Calculated properties

| Formula | Space group | System | Method | Result |
|---|---|---|---|---|
| Ge2STe | Pmc21 | sheet, 1 layer | LDA | ionization energy 4.7 eV |
| PtAg3 | I4/mmm | - | r²SCAN+SOC | ΔH$_f$ 0.0 eV atom⁻¹ |
| Ba$_2$Pt$_4$InSn | P$\bar{3}$m1 | (10$\bar{1}$0) face, 4.0 Å film | GGA-PBEsol | density of states within about 0.2 eV of the Fermi energy 0.550 states/eV per atom |
| Sr$_2$NiCuP$_2$ | P$\bar{6}$m2 | (11$\bar{2}$0) face, 9.9 Å film | GGA-PBEsol | specific surface energy 1.1 J/m² |